Simulation summary

Calculations on Ga on Si's site next to interstitial H in alpha-quartz SiO2 (space group P3221) (charge -1, spin 1/2, about C1 symmetry, nucleus: O with 1 Si at 1.59 Å, 1 H at 1.66 Å and 1 Ga at 1.93 Å, 1.93 Å from the atom with the most spin) with r2SCAN on HSE06 geometries (remark: this charge is never the stable one; in a test radical the isotropic part was over 25% off the all-electron value) yield an isotropic ¹⁷O hyperfine constant A$_{iso}$ of -77.3 MHz and an anisotropic ¹⁷O hyperfine coupling constant b (A∥ = a + 2b) of -12.9 MHz.

With HSE06 hybrid DFT, we obtain for a defect pair of Ti incorporated on the Hf sublattice and a vacant O site in baddeleyite-type HfO$_2$ (charge -1, spin 1/2, on the O site with 3 Hf at a mean 2.08 Å, about C1 symmetry, nucleus: O with 3 Hf at 2.10 to 2.22 Å and 1 Ti at 2.19 Å, 2.19 Å from the atom with the most spin) an isotropic ¹⁷O hyperfine constant A$_{iso}$ of 3.10 MHz, an anisotropic ¹⁷O hyperfine coupling constant b (A∥ = a + 2b) of 1.81 MHz, a nuclear quadrupole coupling constant of ¹⁷O of 0.92 MHz, an asymmetry parameter η of 0.61, a Voronoi spin population of the atom of 0.015 electrons and a N$_p$↑ − N$_p$↓ in the atom's PAW sphere of -0.003 electrons.